The reaction O-AlMe2* + N2O → O-AlMe(OMe)* + N2 (oxidant's insertion; following O-H* + AlMe3 → O-AlMe2* + CH4; the grafted Al is bonded to one O and one OH of the surface) on hydroxylated α-Al2O3(0001), with 15.3 bridging OH per nm² (1.37 nm² cell) was studied in r²SCAN+rVV10, where its new Al-O bond length in the product equals 1.72 Å and its new C-O bond length in the product equals 1.39 Å.